Simulation summary

[r²SCAN] Si(100)-(2×1) with F-saturated dimers (1 F on each dimer Si), one impact of a neutral 50 eV Ar atom, incident at 75° from the normal, on a line that passes 0.63 Å from F 1.5 Å above the top and 1.83 Å from F 1.5 Å above the top, slab at 0 K (remark: not checked against measurements; an atom too slow to escape was removed all the same; one trajectory, not a mean): ΔE from the pre-impact slab and free projectile to the relaxed slab and everything that left it, at rest = 8.85 eV
[r²SCAN] bare monoclinic HfO2(-111) slab, one impact of a neutral 25 eV Ne atom, at normal incidence, lateral offsets 0.80 Å from O (1.2 Å down from the top) and 1.59 Å from Hf (1.2 Å down from the top), surface at 0 K (remark: not checked against measurements; one trajectory, not a mean): lasting energy change of the relaxed slab holding the Ne and whatever left it, at rest, relative to the untouched slab and the free projectile = 2.40 eV